Simulation summary

With r2SCAN meta-GGA, we obtain for trigonal ordered Mg0.25Cd0.75Te (#156) (+2% strain applied along the [1-100] axis) a lowest zone-centre optic mode frequency (negative when imaginary) of 24.15 cm^-1.
With DFT (PBEsol), we obtain for hexagonal RuGe (#191) (cell parameters taken from FeGe) a mean density of states in a window of roughly ±0.2 eV centred on EF of 1.248 states/eV per atom, a largest local spin magnetic moment μ_spin of 0.000 μB and a spin polarization near the Fermi level of -9.87 %.
Calculations on orthorhombic SiSe2 (#72) (at 6 GPa) with revPBE0 yield a theoretical direct gap Eg,dir of 3.418 eV.
With PET-MAD-S 1.6 (machine-learned potential), we obtain for rhombohedral ordered MoS1.75Te0.25 (#160) a lowest zone-centre optic mode frequency (negative when imaginary) of 100.6 cm^-1.
Calculations on AgPdAl2 (Fm-3m) with r2SCAN meta-GGA (remark: doubtful) yield a Fermi velocity averaged over the Fermi surface of 13.32 10⁵ m/s.
Calculations on trigonal ScGa4YN6 (#156) with DFT (PBEsol) (remark: without LO-TO splitting) yield a highest-frequency Γ mode without LO–TO splitting of 728 cm^-1.
Calculations on tetragonal AlIr2HfSr (#119) with PET-MAD-S 1.6 (machine-learned potential) yield a lowest zone-centre optic mode frequency (negative when imaginary) of 109.2 cm^-1.
With r2SCAN meta-GGA, we obtain for tetragonal InMg2AgO4 (#121) an E_f of -1.91 eV atom⁻¹.
With r2SCAN+D3(BJ), we obtain for As4Se3 (R-3m) (+1.5% uniaxial strain along [1-100]) a mean transverse normal strain of -0.729 %.
With r2SCAN+rVV10, we obtain for rhombohedral GeSb2Se4 (#166) an average volume per atom of 25.7 Å³/atom.
With DFT (PBEsol), we obtain for tetragonal AlIn2P2As (#119) (remark: doubtful) a relative permittivity εr (electronic contribution, averaged over directions) of 11.42, an average lattice thermal conductivity at 300 K of 18.72 W/(m·K), a lattice thermal conductivity κ⊥ (normal to c) at 300 K of 21.68 W/(m·K), a mean κ_lat of the monoisotopic crystal at T = 300 K of 18.75 W/(m·K) and a n∞ (orientational average) of 3.379.
With DFT (PBEsol), we obtain for orthorhombic BiLi4K2Sb (#25) a speed of sound (shear waves, polycrystal) of 1.836 km/s and a Debye characteristic temperature from elastic data of 200.3 K.
With PET-OMat-S (machine-learned potential), we obtain for tetragonal B2AlP2As (#119) a B0 of 117 GPa.
With DFT-LDA, we obtain for NaTlS (P3m1) an E_f of -0.70 eV atom⁻¹.
With r2SCAN meta-GGA, we obtain for Ti3Mo (P4/nmm) (remark: doubtful: two programs disagree under PBEsol) a lattice constant c of 13.12 Å.
Calculations on TaHfInC (P-6m2) with PET-MAD-S 1.6 (machine-learned potential) (remark: without LO-TO splitting) yield a highest-frequency Γ mode without LO–TO splitting of 600 cm^-1.
With DFT-LDA, we obtain for In2SeBr2Cl2 (Fmmm) an average volume per atom of 28.4 Å³/atom.
Calculations on orthorhombic ordered Sn0.125Ge0.125Si0.75 (#25) (at 4 GPa) with r2SCAN meta-GGA (remark: without LO-TO splitting) yield a highest-frequency Γ mode without LO–TO splitting of 509 cm^-1.
With DFT (PBEsol), we obtain for RbBaHgAs (F-43m) (remark: doubtful) a static dielectric constant of 39.3.
With PBEsol+DMFT, we obtain for orthorhombic AuNb (#67) a long-time d-shell moment in the paramagnet (maximum over sites) of 0.065 μB, a largest instantaneous d-shell magnetic moment of 1.742 μB and a mass enhancement m*/m of 1.084.
With rev-vdW-DF2, we obtain for orthorhombic ordered Hf3Te0.5Se1.5 (#38) (remark: doubtful: it includes the strain energy of another functional's geometry) an E_f of -0.86 eV atom⁻¹.
Calculations on monoclinic BiAg3S4 (#12) (cell parameters taken from Ag3BiSe4) with HSE06 hybrid DFT yield a theoretical E_gap of 0.00 eV.
With DFT (PBEsol), we obtain for tetragonal ordered Na0.5Li1.5Te (#115) an E_f of -0.96 eV atom⁻¹.
With mBEEF, we obtain for cubic Pd3VSe4 (#215) an average volume per atom of 24.6 Å³/atom.
With HSE06+D3(BJ), we obtain for monoclinic AuNO2F6 (#10) a theoretical E_gap of 4.34 eV.
Calculations on Heusler TiRu2Sn (Fm-3m) with DFT-LDA yield a mean density of states in a window of roughly ±0.2 eV centred on EF of 0.107 states/eV per atom.
Calculations on trigonal Mo2WS5Te (#156) with rVV10 yield an E_f of -0.77 eV atom⁻¹.
Calculations on La6MnZnN2 (I4/mmm) (+2.4% biaxial strain in the (110) plane) with r2SCAN meta-GGA (remark: doubtful: the cell isn't fully relaxed) yield a total magnetic moment per atom of 0.59 μB per atom.
Calculations on cubic ZrBa2GeO6 (#225) with mBEEF yield an E_f of -3.02 eV atom⁻¹.
Calculations on orthorhombic NbScB2 (#38) with DFT (PBEsol) (remark: without LO-TO splitting) yield a highest-frequency Γ mode without LO–TO splitting of 729 cm^-1.
With HSE06 hybrid DFT, we obtain for Sr3Ag2Zn2P4 (P-3m1) an average volume per atom of 22.4 Å³/atom.
With RS-DDH, we obtain for orthorhombic ZnCdMg2Se4 (#38) a theoretical direct gap Eg,dir of 2.858 eV.